First-principles data

Crystal	Case	Theory	Remark	Co-O bond length in the transition state (breaking bond) [angstrom]	Absolute value of the transition-state imaginary frequency, frozen slab [1/cm]	q_ads(TS), net Bader charge [e]	Zero-point vibrational energy correction to the forward reaction barrier [eV]
the reaction CoO(iPr-amd)* → Co(iPr-amd)* + O* on Co(0001)	iPr-amd: N,N'-diisopropylacetamidinate	rev-vdW-DF2	the barrier may be far too high, as the path may not begin at the reactant's lowest pose	2.54	90	-0.83	-0.03